LAK gives B20 nickel monosilicide (remark: doubtful: it includes the strain energy of another functional's geometry) an energy per atom referenced to the Pnma structure of 67.72 meV atom⁻¹.
PBEsol predicts that barium hydride (BaH2) (P6_3/mmc, No. 194) has an energy per atom referenced to the Pnma structure of 10.40 meV atom⁻¹.
PBE predicts that nickel germanide (NiGe) (P6_3/mmc, No. 194) (remark: doubtful: it includes the strain energy of another functional's geometry) has an energy per atom referenced to the Pnma structure of 31.89 meV atom⁻¹.
PBEsol gives anatase-type zirconium dioxide (remark: doubtful: it includes the strain energy of another functional's geometry) an energy per atom referenced to the Pnma structure of -157.0 meV atom⁻¹.